First-principles data

SrCa$_{4}$Sn$_{15}$ (P4/mmm) | r2SCAN | R at λ = 450 nm 81 % | R at λ = 550 nm 85 % | R at λ = 633 nm 84 % | R at λ = 650 nm 83 %
silver sulphate (Ag$_{2}$SO$_{4}$) (I$\bar{4}$2m) | r2SCAN | first-neighbor distance r(S–O) 1.49 Å | first-neighbor distance r(Ag–O) 2.37 Å
Mg$_{2}$Rh$_{3}$Te (P$\bar{3}$m1) | r2SCAN | ρλ figure of merit along the worst transport axis 17.1 ×10⁻¹⁶ Ω m² | transport spin polarisation 50 %
CaAg$_{4}$Zn$_{2}$ (I4/mmm) | r2SCAN | volume per atom 18.4 Å³ per atom
Y2Ru4IrB4 (Fmmm) | r2SCAN | ρλ figure of merit along the worst transport axis 21.7 ×10⁻¹⁶ Ω m²
RbMnVCl6 (C2) | r2SCAN+U+rVV10 | net magnetization 0.78 Bohr magnetons per atom
Ga$_{2}$HfCl$_{6}$ (P$\bar{3}$1m) | r2SCAN+rVV10 | Ga-site V$_{zz}$ 1.23 ×10²¹ V/m² | gallium electric field gradient (EFG) asymmetry parameter 0.00 | magnitude of e²qQ/h at the Ga site 5.08 MHz | highest zero-field quadrupole resonance frequency of the Ga nuclei 2.54 MHz | Hf-site V$_{zz}$ 2.58 ×10²¹ V/m² | hafnium electric field gradient (EFG) asymmetry parameter 0.00
ZnAlCrO$_{4}$ (Imma) | r2SCAN+U | DOS effective mass m$_{d}$* of the conduction band 1.6 mₑ | conduction band effective density of states N$_{c}$ at 300 K 5.1e+19 per cm³ | gap to the next-higher conduction band in the same spin channel 0.00 eV | effective mass of a hole (m*$_{h}$) 3.1 mₑ | hole density-of-states effective mass 6.1 mₑ | hole effective density of states (Nv) at 300 K 3.8e+20 per cm³
BaMgAg$_{3}$ (P6$_{3}$/mmc) | r2SCAN | λ at the reflectance dip 740 nm | reflectance R(λ$_{dip}$) 64 %
C10H12N2O5 (P21) | r2SCAN+rVV10 shifted to the HSE06 gap | refractive index (589 nm, 6° from c) 1.63 | refractive index n along [010] at λ = 589 nm 1.69 | refractive index at 589 nm nearly normal to the bc plane 1.78
La8BiSb5 (I-4) | r2SCAN+rVV10 | stiffness matrix element C$_{11}$ 105 GPa | stiffness matrix element C$_{12}$ 26.7 GPa | stiffness matrix element C$_{13}$ 27.5 GPa | stiffness matrix element C$_{33}$ 106 GPa | stiffness matrix element C$_{44}$ 24.1 GPa | stiffness matrix element C$_{66}$ 23.5 GPa
CaPtAu2Ga4 (R-3m) | r2SCAN | calculated E$_{g}$ (with SOC) 0.00 eV